First-principles data

LC-ωPBE-D3(BJ)/SMD//B3LYP-D4 gives Ge–H bond scission by HF$_{2}$⁻(aq) in the SiGe model cluster GeH(SiH$_{3}$)F–H (1 M etchant, 3 more waters treated explicitly, associative channel) (remark: this method missed its lab check) a Gibbs energy of the reactant complex relative to the separated reactants (25 °C) of 19.1 kJ/mol, a Gibbs energy of the intermediate relative to the separated reactants (adduct, 25 °C) of 18.5 kJ/mol, a Gibbs energy of the second transition state relative to the separated reactants (Ge-H breaks and H transfer, 25 °C) of 126.5 kJ/mol and a Gibbs energy of the product complex relative to the separated reactants (25 °C) of 1.9 kJ/mol.